Simulation summary

| formula | space group | case | theory | remark | result |
|---|---|---|---|---|---|
| bare Ru(0001) surface | - | N atom (in C2H6NSi; bonded to 2 C and Si) of reacted SiH3(NMe2) (split into C2H6NSi (on Ru) and 3 × H (on Ru)), at a coverage of 0.99/nm² | r2SCAN+rVV10 | other products may be lower | length of the N–C bond 1.45 Å; length of the N–Si bond 1.69 Å; vertical position with respect to the top non-H surface atom prior to adsorption 3.5 Å |
| gaseous TaCl3(OEt) | - | name: trichloro(ethoxo)tantalum | ωB97X-D3(BJ) | - | E<sub>ZPE</sub> 2.028 eV |
| amorphous SiO<sub>2</sub> surface with a coverage of 4.1 OH/nm² | - | etch step (*O)2SiCl2 + HCl(g) + H2O(g) → (*O)SiCl3 + *OH + H2O(g) (HCl breaking the Si-O back bond, with H2O as the proton's relay; once the site has reacted with 1 HCl), cleavage of the 1.61 Å bond of the Si initially coordinated by O at 1.60 and 1.61 Å and Cl at 2.02 and 2.04 Å, cell area 1.45 nm² | rev-vdW-DF2//r2SCAN+rVV10 | r2SCAN+rVV10 missed its lab check on barriers; one patch of a glass that a learned potential made; one site of one small amorphous model; the surface is metastable, as it has a lower form | intrinsic activation barrier (referenced to the adsorbed reactants) 0.90 eV; transition state energy E<sub>TS</sub> referenced to the free reactants -0.31 eV; reverse activation barrier with respect to the adsorbed final state 0.39 eV; overall activation energy (maximum energy rise from any state to any later state, desorption included) 1.04 eV |
| pristine W(110) | - | reaction Ru(tmm)(CO)3 → Ru(tmm)(CO)2* + CO* (Ru(tmm)(CO)3 = tricarbonyl(trimethylenemethane)ruthenium) at a full inhibitor layer of trimethoxy(propyl)silane (bound by Si(nPr)(OMe)3 → SiC5H13O2* + CH2O* + ½ H2; 2.0 per nm²), 1.48 nm² slab cell, gas phase at 10 Pa | transition-state theory on optB88-vdW//r2SCAN+rVV10 | not checked against measurements; from a constrained structure, not a true saddle; other bonds change too; the inhibitors move aside, over an unknown barrier; the top may be a constrained point on the way into the layer; with estimated vibrations | k<sub>B</sub> T² d ln k/dT for the reaction from the adsorbed state at 250 °C 2.09 eV; log10 of the forward rate constant from the adsorbed state (s⁻¹) at 250 °C -9.8; log10(r<sub>fwd</sub> / s⁻¹) per site at 250 °C, reverse reaction neglected -16.1 |
| zircon (ZrSiO<sub>4</sub>) | - | point defect Nb<sub>Si</sub> | DD-RSH-CAM | - | nearest-neighbour distance d<sub>NN</sub> of Nb (neighbour: O), charge +1 1.79 Å; magnitude of the Nb displacement from its lattice site for defect charge +1 0.00 Å; nearest-neighbour distance d<sub>NN</sub> of Nb (neighbour: O), charge 0 1.86 Å; magnitude of the Nb displacement from its lattice site for defect charge 0 0.00 Å; nearest-neighbour distance d<sub>NN</sub> of Nb (neighbour: O), charge -1 1.93 Å; magnitude of the Nb displacement from its lattice site for defect charge -1 0.00 Å |
| gas-phase reaction Ru(C2H5)Cp(CO)2 + SiH(NH2)3 → RuHCp(CO)2 + Si(NH2)3(CH2CH3) | - | second reactant: a molecular model of a hydride on nitride; surface modeled: silicon nitride | ωB97M-V//ωB97X-D3(BJ) | not checked against measurements | enthalpy of reaction at 298 K -71.4 kJ mol⁻¹; reaction Gibbs energy Δ<sub>r</sub>G at 100 °C and 1 bar -74.9 kJ mol⁻¹; reaction Gibbs energy Δ<sub>r</sub>G at 200 °C and 1 bar -75.9 kJ mol⁻¹; reaction Gibbs energy Δ<sub>r</sub>G at 300 °C and 1 bar -76.9 kJ mol⁻¹; reaction Gibbs energy Δ<sub>r</sub>G at 400 °C and 1 bar -77.9 kJ mol⁻¹ |
| pair of neutral Te and Os atoms in vacuum | - | lowest-energy spin-unrestricted solution found | scalar-relativistic r2SCAN | - | number of excess majority-spin electrons at a distance of 1 Å 2; number of excess majority-spin electrons at a distance of 1.1 Å 2; number of excess majority-spin electrons at a distance of 1.2 Å 2; number of excess majority-spin electrons at a distance of 1.3 Å 2; number of excess majority-spin electrons at a distance of 1.4 Å 0.00; number of excess majority-spin electrons at a distance of 1.5 Å 0.00 |
| freestanding 2H-phase WSe<sub>2</sub> monolayer with one Se atom replaced by C under 2% in-plane biaxial compression | - | - | hybrid DFT (HSE06) | such values missed their lab check | (0/-1) defect level above the top of the valence band 1.19 eV; (0/-1) defect level below the bottom of the conduction band 0.96 eV; ε(0/-1) − E<sub>vac</sub> -4.21 eV; (-1/-2) defect level above the top of the valence band 2.42 eV; (-1/-2) defect level below the bottom of the conduction band -0.27 eV; ε(-1/-2) − E<sub>vac</sub> -2.99 eV |
| pair of neutral V and Bi atoms in vacuum | - | lowest-lying state found, central collision (b = 0), energy in the centre-of-mass frame | scalar-relativistic CCSD(T) | not checked against measurements; lacks spin-orbit coupling, which matters here | r<sub>min</sub> at 1 eV 2.033 Å; r<sub>min</sub> at 3 eV 1.924 Å; r<sub>min</sub> at 10 eV 1.720 Å; r<sub>min</sub> at 100 eV 1.175 Å; r<sub>min</sub> at 300 eV 0.902 Å |
| (benzene)(1,3-cyclohexadiene)ruthenium adsorbed on diamond(100)-(2×1), with one H on each dimer atom | - | adsorbed without dissociation, 0.99/nm² | HSE06-D3//r2SCAN+rVV10 | not checked against measurements | ΔE<sub>ads</sub> (negative means binding) -0.60 eV |
| amorphous oxide with a metal composition of In:Ga:Zn = 1:1:4 | - | O atom (bonded to 1 In and 3 Zn; 3.22 Å from the defect) at interstitial H (charge +1; as a hydroxyl; nearest metals Ga at 2.5 Å, Zn at 2.5 Å, Zn at 2.5 Å, Zn at 2.6 Å and Zn at 2.9 Å) | DFT (r2SCAN) | not checked against measurements; a learned potential made the glass; without the cell's charged background, about 0.2 eV higher per unit of positive charge; with the core hole its sign may differ | initial-state O 1s binding energy relative to the average for oxygen in the defect-free film 0.26 eV; O 1s binding energy shift without final-state effects, relative to the same atom in the absence of the defect 0.07 eV |
| zirconium (Zr) | P6<sub>3</sub>/mmc | Bi solute atom at an Zr lattice site near the I2 SF on (0001) | DFT (r2SCAN) | - | distance between bismuth and its closest atom, for Bi on the site nearest the fault plane 3.194 Å; d<sub>NN</sub>(Bi) far from the fault 3.194 Å; V<sub>rel</sub> (far from the fault) -0.5 Å³ |
| tantalum(IV) carbide (TaC) | Fm-3m | boron trapped by the carbon vacancy, B in 6-fold Ta coordination | DFT (r2SCAN) | rough, from a coarse k-mesh | relaxation volume 1.7 Å³ |
| isolated slab with 8 metal-atom layers built from bulk P21/c HfO<sub>2</sub> in the (-101) orientation | - | F substituted for O at 2 F per O, 2 O replaced per 35 Å² on each face | one-shot HSE06 on r2SCAN+rVV10 orbitals and geometries | not checked against measurements; the k-mesh can miss a band edge | ionisation energy I (mean of top and bottom faces) 10.04 eV; electron affinity averaged over both surfaces 4.14 eV; computed VBM–CBM gap (counting any surface states) 5.90 eV |
| bare CoSi2(111), ending in a Si-Co-Si trilayer | - | surface Si atom (bonded to 3 Co and 2 Si, and to Zn of the adsorbate; level with the adsorbate-free surface's top heavy atom; one of 3 alike) beside reacted ZnEt2 (split into C2H5Zn (on Co and Si) and C2H5 (on Si)), coverage 0.91 per nm² | PBEsol ΔSCF on r2SCAN+rVV10 geometries | its lab check passed, but had no case like this; other products may be lower | Si 2p3/2 binding energy (referenced to the Fermi level, calibrated to one measured line) 98.92 eV; Si 2p3/2 BE shift from the substrate signal -0.66 eV |
| single Mo adatom on S-covered Cu(111) (θ_S = 0.25 ML) | - | - | transition-state theory on RPBE with r2SCAN+rVV10's prefactor | not checked against measurements; the added element's arrangement is assumed | site-to-site jump frequency per path along the easiest direction at 25 °C 3.5e-14 s⁻¹; site-to-site jump frequency per path along the easiest direction at 100 °C 7.7e-09 s⁻¹; site-to-site jump frequency per path along the easiest direction at 250 °C 0.0095 s⁻¹; site-to-site jump frequency per path along the easiest direction at 400 °C 23 s⁻¹ |
| CuAu-I ordered InGaAs2 | P-4m2 | Ru on Ga's site, an ordered alloy, in its lowest form at each charge | hybrid DFT (HSE06) | not checked against measurements | lowest diagonal component of the elastic dipole tensor in its principal axes, for charge state +1 and a Fermi level at the valence band edge (positive if it swells the crystal) -3.0 eV; second-largest principal value of the elastic dipole tensor P<sub>ij</sub> at q = +1 with the Fermi level at the valence band edge (positive sign for expansion) -0.8 eV; largest principal value of the elastic dipole tensor in charge state +1 with the Fermi level at the VBM (positive for lattice expansion) -0.8 eV |
| dissociative electron attachment to gas-phase SiN producing Si⁻ and N | - | parent molecule: silicon mononitride | PBE0-D3(BJ)//ωB97X-D3(BJ) | not checked against measurements | thermodynamic energy threshold E<sub>thr</sub> at 0 K 2.96 eV |
| C dangling bond back-bonded to three Si atoms near the interface of SiO<sub>2</sub> on the polar (0001) and (000-1) faces of 4H-SiC | - | depth 0.9 Å in the 4H-SiC, SiO<sub>2</sub> on C-face (000-1), interface 2 | hybrid DFT (HSE06) | one site in one model; this method failed its lab check | (0/-1) charge transition level above the VBM of 4H-SiC 1.87 eV |
| O<sub>2</sub>_S substitutional complex in monolayer 1T-HfS<sub>2</sub> without substrate | - | - | dielectric-dependent range-separated hybrid r2SCAN | - | favored charge state with the Fermi energy at the gap centre 0.00 e; highest accessible stable charge state q 2 e; most negative stable charge state -2 e |
| copper dialuminide (CuAl<sub>2</sub>) | I4/mcm | point defect Zn<sub>Al</sub>, Δμ<sub>i</sub> ≤ 0 and vacancy E<sub>f</sub> ≥ 0 as the only bounds on the rich limits, no limits from other compounds | DFT (r2SCAN) | not checked against measurements | E<sub>sol</sub>(Zn), Cu-rich, μ_Zn = E<sub>bulk</sub>(Zn) 0.12 eV; E<sub>sol</sub>(Zn), Al-rich, μ_Zn = E<sub>bulk</sub>(Zn) 0.37 eV |
| Ni | Fm-3m | solute Au on the (111) surface, unreconstructed, with the A step (close-packed, with a square microfacet), on the vicinal (557) surface with terraces 12.0 Å wide, one Au per 7.3 Å of step, with Au in place of a top-layer Ni atom at the step's foot | DFT-PBEsol | - | height h above the ideal (unrelaxed) step edge -1.63 Å; lateral position relative to the bulk-terminated step edge (lower-terrace side positive) 1.52 Å; d<sub>min</sub>(Au-Ni) 2.46 Å |
| InSe monolayer on a polar α-In<sub>2</sub>Se<sub>3</sub> monolayer | - | 1×1 on 1×1, polar layer lattice-matched by strain and polarized toward InSe, contact on its tetrahedral side | rev-vdW-DF2 | not checked against measurements | interlayer binding energy 16.14 meV/Å²; vertical distance between the nearest atomic planes of adjacent layers 2.950 Å; change in electrostatic potential from the vacuum below to the vacuum above 1.160 V |
| O-site N dopant in low-density a-InGaZnO<sub>4</sub> (5.24 g/cc) | - | 3-fold O site, pre-defect distances 1.86/1.89 Å to Zn and 2.05 Å to In | hybrid DFT (HSE06) | a learned potential made the glass; not checked against measurements, and a related check on crystals missed; one site in one model | incorporation energy of ½N<sub>2</sub> into the O vacancy (initial charge 0, final charge -1, Fermi energy at the CBM, negative if exothermic) 0.51 eV; incorporation energy of ½N<sub>2</sub> into the O vacancy (initial charge +2, final charge -1, Fermi energy at the CBM, negative if exothermic) -0.02 eV |